{"compound": "O adatom on Al/Rh-terminated RhAl(110) with 6.9 Al(CH3) per nm² preadsorbed", "system": "in-plane cell area 1.01 nm²", "method": "rev-vdW-DF2", "remark": "an adsorbed state may be short-lived", "Bader charge on the adsorbate (net) [e]": -1.28, "adsorbate-induced work function change [eV]": 0.01, "harmonic ν_max of the adsorbate [cm⁻¹]": 570}
{"compound": "cubic boron nitride", "space_group": "F-43m", "system": "boron recoil atom, struck atom bonded to 4 N, 184 atoms per cell, 0 K, momentum transfer along [-1 0.15 0.55], 46° off the direction to a bonded atom, N lying 2.9 Å downrange at a lateral offset of 0.7 Å", "method": "r2SCAN molecular dynamics", "greatest distance of the primary recoil atom from its original site for an initial kinetic energy of 11.9 eV [Å]": 1.29, "greatest distance of the primary recoil atom from its original site for an initial kinetic energy of 14.3 eV [Å]": 1.50, "greatest distance of the primary recoil atom from its original site for an initial kinetic energy of 17.2 eV [Å]": 1.69, "greatest distance of the primary recoil atom from its original site for an initial kinetic energy of 20.6 eV [Å]": 1.83, "greatest distance of the primary recoil atom from its original site for an initial kinetic energy of 24.8 eV [Å]": 1.94, "greatest distance of the primary recoil atom from its original site for an initial kinetic energy of 29.7 eV [Å]": 2.03}
{"compound": "gaseous Mo(CO)4(py)⁺", "system": "doublet, cation of: tetracarbonyl(pyridine)molybdenum", "method": "ωB97X-D3(BJ)", "Hirshfeld spin pop. per CO ligand (max)": 0.11, "stockholder spin population of the pyridine ligand": 0.04}
{"compound": "TiN(111), with a full layer of O in the places of the next N, and H on one O in three", "system": "Cl atom (in Cl3Ti; bonded to Ti; one of 3 alike) of the adsorbed product of the step O-H* + TiCl4 → O-TiCl3* + HCl, coverage 1.08 per nm²", "method": "PBEsol ΔSCF on r2SCAN+rVV10 geometries", "remark": "its lab check passed, but had no case like this; an idealized termination; the product may have lower forms", "Cl 2p3/2 core-level binding energy relative to EF (calibrated against one experimental peak) [eV]": 197.95}
{"compound": "wurtzite GaN", "space_group": "P63mc", "system": "Cd on Ga's site next to interstitial Ga, charge +1, spin 1/2, about Cs symmetry, nucleus: Cd with 3 N at 2.05 to 2.21 Å and 1 Ga at 2.43 Å, part of the defect, 2.43 Å from the atom with the most spin", "method": "DD-PBE0 on HSE06 geometries", "remark": "this charge is never the stable one; the isotropic part lacks core polarization", "Fermi contact coupling constant of ¹¹¹Cd [MHz]": 10.8, "¹¹¹Cd dipolar hyperfine constant A_dip (A∥ = A_iso + 2A_dip) [MHz]": -12.8}
{"compound": "amorphous In-Ga-Zn oxide (In:Ga:Zn = 4:1:1)", "system": "In atom (bonded to 4 O; 3.21 Å from the defect) at an O vacancy holding one H (charge -1; as H on metal; the missing O was bonded to 1 In and 2 Ga; nearest metals Ga at 1.6 Å, In at 1.7 Å, Ga at 2.1 Å, In at 3.5 Å and In at 3.6 Å)", "method": "HSE06 on r2SCAN geometries", "remark": "such values missed their lab check, which had only other elements; a learned potential made the glass; it may ionize in a larger cell; metals trap two of the electrons, and in HSE06 such forms are almost never as stable as charge +1; the sign means little, as η is near 1", "C_Q (e²qQ/h) of ¹¹⁵In [MHz]": -128}
{"compound": "the aqueous oxidation of the Si-H bond of SiH2(GeH3)-H (a cluster model of SiGe) by H2O2 with F⁻", "system": "3 further explicit waters, etchant at 1 mol/L, its parts already together, multistep oxidation", "method": "LC-ωPBE-D3(BJ)/SMD//B3LYP-D4", "remark": "this method missed its lab check; the change with temperature is unreliable", "log10 of the pseudo-first-order Eyring rate constant per bond in s⁻¹ at 80 °C and 1 mol/L preassociated etchant": -11.0}
{"compound": "Ti substituting for Ru at the Σ9 (221)[1-10] symmetric tilt grain boundary in CsCl-type RuAl", "system": "3.75 solute atoms per nm²", "method": "r2SCAN + Landauer transport", "remark": "this method missed its lab check on pure metals' clean boundaries; may not be converged", "solute-induced increase in specific grain boundary resistance [fΩ m²]": 0.526, "areal resistance [fΩ m²]": 1.38, "⟨R⟩, average electron reflection probability [%]": 65.5, "Landauer G/A [×10¹⁵ S/m²]": 0.4757}
{"compound": "gaseous Ga(MeCp)", "system": "name: (methylcyclopentadienyl)gallium", "method": "G0W0@ωB97X-D3(BJ)//ωB97X-D3(BJ)", "binding energy of occupied level 1, counted from the highest, with levels of like energy grouped [eV]": 8.5}
{"compound": "rutile TiO2, clean (110) surface", "system": "ordered monolayer of the sulfonic acid C6H6O3S (R-SO3H → RSO3* + H*, R = phenyl, H* on a surface anion), molecules packed at 2.61 per nm², 1 to a cell", "method": "r2SCAN+rVV10 on rev-vdW-DF2 geometries", "remark": "this kind of calculation missed its lab check; sensitive to the slab's thickness; such changes were mostly too negative", "work function shift ΔΦ on coating (vacuum-level step, excluding band bending) [eV]": -1.19}
{"compound": "hydroxylated m-ZrO2(001) slab with 7.5 bridge-bonded OH per nm² of surface", "system": "surface O atom (bonded to H and 2 Zr, and to Zr of the adsorbate; level with the adsorbate-free surface's top heavy atom) beside the adsorbed product of the step O-H* + Zr(NMe2)4 → O-Zr(NMe2)3* + HNMe2, areal coverage of 0.93 per square nanometer", "method": "PBEsol ΔSCF on r2SCAN+rVV10 geometries", "remark": "its lab check passed, but had no case like this; the product may have lower forms", "O 1s binding energy (referenced to the vacuum level of the adsorbate-free surface, calibrated to one measured line) [eV]": 536.84, "O 1s binding energy shift relative to the substrate peak [eV]": 1.71}
{"compound": "clean (0001) surface of β-Si3N4", "system": "O atom (in C5MoO5; bonded to C, and to Si of the surface; O-C 1.35 Å, O-surface Si 1.66 Å) of reacted Mo(CO)6 (split into C5MoO5 (on N and Si) and CO (on N and Si)), areal coverage of 0.67 per square nanometer", "method": "r2SCAN+rVV10", "remark": "the surface is metastable, as it has a lower form; other products may be lower", "z coordinate relative to the highest non-hydrogen atom of the slab without adsorbate [Å]": 1.0}